Computed values

r2SCAN+rVV10 predicts that interstitial Ag in AlSb (F-43m) (remark: this charge state isn't settled) has a QTAIM charge of the Ag atom with the defect in the +1 charge state of -0.08 e.
HSE06 on r2SCAN geometries gives an O atom (bonded to 2 In, 1 Ga and 1 Zn; to 2 In and 1 Ga without the defect; 3.72 Å from the defect) at interstitial H (charge +1; as a hydroxyl; nearest metals Zn at 2.3 Å, Zn at 2.4 Å, Zn at 2.5 Å, Ga at 2.6 Å and In at 2.9 Å) in InGaZnO$_4$ (amorphous, quench rate = 3 K/ps) (remark: such values missed their lab check; a learned potential made the glass; includes a lasting rearrangement of the glass) a ¹⁷O C_Q of -1.66 MHz.
r2SCAN+rVV10 gives Pd_2 on hydroxylated m-HfO$_2$(-111) (2.3 terminal and 2.3 bridging OH groups per nm²) (lowest-energy isomer identified, without surface reaction) (remark: this method missed its lab check) an E$_b$ = [n E$_{adatom}$/slab − E$_{cluster}$/slab − (n − 1) E$_{slab}$]/n of -0.17 eV, a detachment energy of one atom to an isolated adatom of -0.34 eV and a per-atom atomisation energy of the adsorbed cluster into gas-phase atoms, leaving the clean slab of 2.55 eV.
r2SCAN+rVV10 predicts that a free-standing (0001) film of 7 cation layers cut from wurtzite (P63mc) GaN (2×2 cell, with 3 × (OH⁻ added on the positive face and H⁺ added on the negative face) per 35 Å² cell) (remark: not checked against measurements) has an average bond distance in metal layer 1 counting from the positively polarised surface of 2.003 Å, an average bond distance in metal layer 2 counting from the positively polarised surface of 1.939 Å, an average bond distance in metal layer 3 counting from the positively polarised surface of 1.949 Å, an average bond distance in metal layer 4 counting from the positively polarised surface of 1.948 Å, an average bond distance in metal layer 5 counting from the positively polarised surface of 1.948 Å and an average bond distance in metal layer 6 counting from the positively polarised surface of 1.949 Å.
rev-vdW-DF2 predicts that a single Ga adatom on bare β-Si3N4(0001) (remark: the same calculation in r2SCAN+rVV10 missed its lab check on barriers; the adatom is metastable, as it's lower once it enters or rearranges the surface; the surface is metastable, as it has a lower form) has a minimum activation energy for surface diffusion by hopping of 0.427 eV.
transition-state theory on PBEsol predicts that one Pd adatom at the triangular-microfaceted B step of the Hf(0001) surface (remark: the same calculation in r2SCAN+rVV10 missed its lab check on barriers; the prefactor is assumed, and may be tenfold off) has a k$_{ex}$,down per path (T = 25 °C) of 5.9 s⁻¹, a k$_{ex}$,down per path (T = 100 °C) of 1300 s⁻¹, a k$_{ex}$,down per path (T = 250 °C) of 560000 s⁻¹ and a k$_{ex}$,down per path (T = 400 °C) of 1.7e+07 s⁻¹.
r2SCAN + T-matrix gives Fe$_\text{Al}$ in wurtzite aluminium nitride (q = +2, spin state 2S = 3) (remark: not checked against measurements; the defect's scattering is probably a little low; a charged defect's resonance can depend on the cell's size; leaves out scattering by the defect's spin or reorientation; rough, as its electronic state depends on the k-points; the force constants are rough) a minimum resonant phonon-scattering frequency, sharp or broad, from the phase shifts δ(ω) of 6.2 THz.
LAK + Landauer transport gives the MnP-type NiSi (011) twin boundary with W in place of Ni (number of solute atoms per unit GB area = 1.51 nm⁻²) (remark: the same calculation in r2SCAN missed its lab check on pure metals' clean boundaries; may not be converged) a ΔRA relative to the clean boundary of 0.13 fΩ m², a RA product of 2.02 fΩ m², a mean electron reflection probability of 53.0 % and a conductance per area from the Landauer formula of 0.2630 ×10¹⁵ S/m².
r2SCAN+rVV10//rev-vdW-DF2 predicts that the reaction N2O* → NO* + N* on Ru(0001) precovered with 1.9 chd per nm² (1.59 nm² cell, chd: 1,3-cyclohexadiene) (remark: not checked against measurements) has an energy of reaction with all species adsorbed separately of -1.88 eV.
r2SCAN + T-matrix and Boltzmann transport gives Pd$_\text{Si}$ in 4H-carborundum (4H structure, h site of the Si sublattice, defect charge +2, 1 × 10^20 defects per cm³, scattering by free carriers omitted) (remark: this method missed its lab check on dopants that give free carriers; the defect's scattering is probably a little low) an average phonon-defect scattering rate at 2 THz of 1.2 ns⁻¹, an average phonon-defect scattering rate at 3 THz of 15 ns⁻¹, an average phonon-defect scattering rate at 4 THz of 470 ns⁻¹, an average phonon-defect scattering rate at 6 THz of 78 ns⁻¹, an average phonon-defect scattering rate at 8 THz of 70 ns⁻¹ and an average phonon-defect scattering rate at 12 THz of 100 ns⁻¹.
HSE06+D3(BJ) predicts that an O dangling bond (backed by two Hf) with F in place of the O near the interface of amorphous HfO2 on monolayer MoS2 (1.2 Å deep in a-HfO$_2$, measured from interface 2) (remark: one site in one model; shallow levels aren't counted) has a thermodynamically stable charge state over the entire 1L-MoS$_2$ band gap of 0.00 e.
ωB97X-D3(BJ) gives TS(RhH(CO)$_3$ + N$_2$H$_4$ → RhH(NH$_2$)$_2$(CO)$_3$, gas-phase oxidative addition) (via the spin-singlet route) (remark: spin-contaminated) a breaking N–N bond length of 2.03 Å, a Mayer bond index of the cleaving N–N bond of 0.48, a shorter incipient Rh-N bond distance of 2.00 Å, a transition-state Mayer bond order of the shorter forming Rh-N bond of 0.65, a Rh···N distance, longer forming bond of 2.39 Å and a Mayer bond order of the longer nascent Rh–N bond of 0.54.
LC-ωPBE gives an unsaturated bond on a Ga atom bonded to three N atoms, close to the interface of SiO$_2$ on the polar faces of Al$_{0.25}$Ga$_{0.75}$N (0.6 Å into the Al0.25Ga0.75N from interface 1, the metal face, (0001), of Al0.25Ga0.75N against SiO2, total charge 0, reaction: among the atoms of Ga• + NH3, a step that breaks Ga-N and N-H and forms Al-N and Ga-H) (remark: one path at one site in one model; the molecule starts bonded to another atom; an end point may not be fully relaxed; the path dips below its start; not checked against measurements) a reaction energy of 0.87 eV.
B3LYP-D4/C-PCM gives the first transition state in the aqueous cleavage of the Si-H bond of Si(OSiH3)2(SiH3)-H (a cluster model of silicon's native oxide) by HF with H3O⁺ (3 further explicit waters, etchant at 1 mol/L, its parts already together, associative path; at this point: Si-F forms and 2 H transfers) a Si(central)–H(leaving) bond length of 1.479 Å, an imaginary-mode frequency ν$_i$ (magnitude) of 153 cm-1, a r(Si–F, forming) of 2.098 Å and an angle between the incoming and leaving groups at the reaction center of 81 °.
r2SCAN+rVV10 gives W on Hf's site near the interface of amorphous HfO2 on monolayer WSe2 (2.7 Å into the amorphous HfO2 from interface 1, at a site bonded to 7 O) (remark: one site in one model; shallow levels aren't counted) a q$_{stable}$ at E$_F$ = E$_V$(monolayer WSe$_2$) of 2 e and a lowest-energy charge state when the Fermi level is at the conduction band edge of the WSe$_2$ monolayer of 0.00 e.
DFT-HSE06 predicts that Hg on C's site in C (Fd-3m) (charge -1, spin 1/2, about C3v symmetry, nucleus: C with 4 C at 1.52 to 1.55 Å, 2.28 Å from the atom with the most spin, mean of 3 alike) has an A$_{iso}$(¹³C) of 33.2 MHz, a ¹³C anisotropic hyperfine parameter b (A∥ = a + 2b) of 3.98 MHz, a Voronoi atomic spin population ρ of 0.032 electrons, a PAW-sphere s spin population of the atom of 0.005 electrons and a net p-electron spin within the atom's projector augmented-wave sphere of 0.019 electrons.
RPBE on r2SCAN geometries gives platinum diffusion by exchange with a vacancy in Ta$_2$AlC (P6$_3$/mmc, #194) (substituting for Al, as a complex with a vacant Al site) (remark: not checked against measurements) an E$_b$(solute–vacancy), with E$_b$ > 0 for attraction of -0.13 eV.
HSE06 on r2SCAN+rVV10 geometries predicts that Ba/Mo co-substituted ZrO$_2$ (monoclinic, P21/c) with cation fractions of 3.12% and 3.12%, respectively (fully relaxed, single Zr$_{30}$BaMoO$_{64}$ SQS) (remark: not checked against measurements) has a calculated band gap (counting any defect levels) of 2.74 eV.
LAK on r2SCAN geometries gives a Ga atom (bonded to 4 O; 3.78 Å from the defect) at an O vacancy (charge 0; the missing O was bonded to 2 Ga and 1 Zn; nearest metals Zn at 1.3 Å, Ga at 1.5 Å, Ga at 2.9 Å, Ga at 3.2 Å and Ga at 3.3 Å) in amorphous 1:4:1 indium-gallium-zinc oxide (remark: such values missed their lab check; a learned potential made the glass) a gallium-71 quadrupolar coupling C_Q of 20.9 MHz.
rev-vdW-DF2 predicts that the reaction SiHCl3* → SiHCl2* + Cl* on Si-terminated IrSi(011) (axes b < a < c) precovered with 3.8 PF3 per nm² (surface cell area 1.57 nm²) (remark: a lower path, on which other bonds change too, may exist) has a Cl-Si bond length in the transition state (breaking bond) of 2.36 Å, an imaginary frequency of the transition state (magnitude, rigid slab) of 263 cm-1, a net Bader charge of the adsorbate at the transition state of -0.23 e and a ΔE$_{ZPE}$‡ for the forward reaction of -0.04 eV.
LAK on r2SCAN geometries predicts that a Zn atom (neighbours O at 1.95, 2.01, 2.04 and 2.05 Å; nearest metal Zn at 2.78 Å; 2.26 Å from the defect) at an O vacancy with one H 2.7 Å away (charge 0; as H on metal; the missing O was bonded to 1 In and 2 Zn; the metals nearest to the vacant site are In at 1.7 Å, Zn at 2.2 Å, Zn at 2.5 Å, Zn at 2.6 Å and Zn at 3.1 Å) in amorphous InZnO_x (In/Zn = 1/5) (remark: not checked against measurements; a learned potential made the glass; the isotropic part lacks core polarization; this form is never the stable one in HSE06) has an isotropic ⁶⁷Zn hyperfine coupling constant of -4.1 MHz, a smallest-magnitude ⁶⁷Zn A-tensor principal component of -3.9 MHz, a principal ⁶⁷Zn hyperfine coupling constant of intermediate magnitude of -4.0 MHz and a ⁶⁷Zn hyperfine principal value (largest in magnitude) of -4.5 MHz.
rev-vdW-DF2//r2SCAN+rVV10 predicts that the etch step *Ga + *OH + HF(g) + HF(g) → *Ga-F + HF(g) + H2O(g) (HF turning OH into H2O, with a second HF as the proton's relay) on hydroxylated (010) surface of β-Ga$_2$O$_3$, with terminal and bridging OH at 5.8 and 5.8 nm⁻² respectively (1.37 nm² surface cell) (remark: not checked against measurements; a higher saddle may lie on the way; the saddle covers only a later part of the step) has a forward barrier from the starting geometry of the path of 0.08 eV and an E(TS) − E(separated reactants) of -1.41 eV.
DFT-r2SCAN gives a Zn atom (bonded to 4 O; 3.45 Å from the defect) at an O vacancy holding one H (charge +1; as H on metal; the missing O was bonded to 3 In; nearest metals In at 2.1 Å, In at 2.3 Å, In at 2.5 Å, Zn at 3.4 Å and In at 3.5 Å) in amorphous 5:1:6 indium-gallium-zinc oxide (remark: not checked against measurements; a learned potential made the glass; without the cell's charged background, about 0.2 eV higher per unit of positive charge; with the core hole its sign may differ) a Zn 1s binding energy shift in the initial-state approximation, relative to the Zn mean in the pristine film of -0.10 eV and an initial-state Zn 1s core-level shift (CLS) from the same atom's binding energy in the pristine structure of 0.08 eV.
ωB97X-D3(BJ) gives gaseous Ga(C2H5)(OH)2 a total dipole moment of 2.42 D.
rev-vdW-DF2 + harmonic transition-state theory gives H in-diffusion at Al-terminated Al$_3$Ti(110) (weakest-bound H adatom, 10.0/nm² coverage (7 per cell), rest still adsorbed on the surface, transfer from the most stable surface site to the most stable site at most 2.15 Å deep, no tunneling correction) (remark: not checked against measurements) a decimal logarithm of the rate constant k in reciprocal seconds at 200 °C of 8.3, a decimal logarithm of the rate constant k in reciprocal seconds at 300 °C of 9.1 and a decimal logarithm of the rate constant k in reciprocal seconds at 400 °C of 9.7.
CCSD(T)//ωB97X-D3(BJ) predicts that the gas-phase dissociative electron attachment e⁻ + P(SiMe3)Cl2 → PCl2 + SiMe3⁻ (remark: not checked against measurements) has a minimum energy thermochemically required for the reaction at 0 K of 2.02 eV.
HSE06 ΔSCF predicts that a Si atom (bonded to 3 O at 1.59 to 1.65 Å and 1 N at 1.72 Å; 3.5 Å from the defect's centre; 1.7 Å into the amorphous SiO2 from the interface at the Si face (0001) of 4H-SiC) at interstitial H (charge +1; 1.4 Å into the amorphous SiO2 from the interface at the Si face (0001) of 4H-SiC) in a stack of nitrided SiO$_2$ on the (0001) and (000-1) faces of 4H-SiC (remark: atoms' shifts narrowly missed their lab check; one small model of the interface; the frozen core made Si's shifts 12% too large in test molecules; includes this model's interface dipole) has a Si 2p XPS chemical shift from the mean binding energy in the defect-free 4H-SiC interior of 2.40 eV.
DFT-PBEsol predicts that the band of the symmetric Mo-C stretch of CH bonded to two C and Mo (mixed with the symmetric Mo-C stretch of CH bonded to two C and two Mo; one mode per cell) at the reacting site after the step C5H5* → C5H4* + H* (earlier: Cp is adsorbed alone) on bare Mo(110) (1.1 nm² cell) (remark: the product may have lower forms) has a mean bond length ⟨r⟩ of the stretching bonds of 2.291 Å.
r2SCAN+rVV10//rev-vdW-DF2 gives the elementary step SiH$_4$* → H* + SiH$_3$* on an Si-terminated MnP-type RhSi(011) slab (lattice setting b < a < c) carrying 15.2 preadsorbed Si per nm² (surface cell area 1.58 nm²) (remark: the same calculation in rev-vdW-DF2 missed its lab check on clean surfaces' barriers) an E$_a$ from the adsorbed reactant of 0.60 eV, an activation energy of the reverse reaction from the separately adsorbed products of 1.71 eV and a transition-state energy referenced to the vapor-phase reactant of 0.33 eV.
B3LYP-D4/C-PCM gives the first transition state for cleavage of the Si–O bond in the SiO$_2$ cluster model SiF$_3$-OSi(OH)$_3$ by OH⁻ in aqueous solution (4 further explicit waters, etchant at 1 mol/L, associative path; at this point: Si-O forms) (remark: the vibrations don't confirm a saddle) a Si(central)–O(leaving) bond length of 1.576 Å, an imaginary-mode frequency ν$_i$ (magnitude) of 19 cm-1, a r(Si–O, forming) of 2.784 Å and an angle between the incoming and leaving groups at the reaction center of 81 °.
RPBE on rescaled rev-vdW-DF2 geometries predicts that O in-diffusion at Si-terminated ZrSi$_2$(021) (axes c < a < b, the most weakly bound atom of an adsorbed layer of 4.9 O atoms/nm² (3 per cell), with the others left on the surface, from its most stable site up to 2.58 Å deep to that 2.58 to 5.16 Å deep) (remark: not checked against measurements) has an overall electronic energy barrier (w/o ZPVE) of 1.22 eV.
rev-vdW-DF2 predicts that an ordered monolayer of the alcohol C12H26O (R-OH → RO* + H*, R = dodecyl, H* on a surface anion) on unmodified ZrO$_2$(001) in the monoclinic phase (3.73 × 10¹⁴ molecules/cm², 1 per cell) (remark: this kind of calculation missed its lab check; such tilts were far too large) has a polar angle of the tail axis measured from the substrate normal of 49 °.